NiAs-type IrSn in P63/mmc by DFT (r2SCAN) => net moment 0.00 μB per atom
Sb₂SiTe₄ in R-3m by vdW-DF3-opt2 => net moment 0.00 μB per atom
BaMnTeO₆ in P312, temperature: 300 by Boltzmann equation in the hybrid HSE06 (remark: without scattering by spins) => mean lattice thermal conductivity at 300 K by the Boltzmann equation in HSE06 8.36 W/(m K), lattice thermal conductivity in its worst direction at 300 K by the Boltzmann equation in HSE06 4.56 W/(m K), ratio of the best direction's lattice thermal conductivity to the worst's at 300 K by the Boltzmann equation in HSE06 2.25
Sb₂TeI in R-3m by Meep, on r2SCAN+rVV10 with the gap of HSE06 => wire grid's extinction ratio at 193 nm 7.0 dB, wire grid's transmittance at 193 nm 21 %
LaTb₂Se₄ in Cmcm by r2SCAN+rVV10 => volume 26.9 Å³ per atom
AgZn2InTe4 in I-4, (102) surface by DFT (r2SCAN) (remark: may be polar) => surface energy 0.39 J/m²
RaZrO3 in Pm-3m by r2SCAN with independent particles and HSE06's gap, at 589 nm => birefringence at 589 nm, if that lies below the direct gap 0.000, refractive index at 589 nm, if that lies below the direct gap 2.10
LaAu₃Si₂(20-1) surface in C2/m by DFT (r2SCAN) => surface energy 0.88 J/m²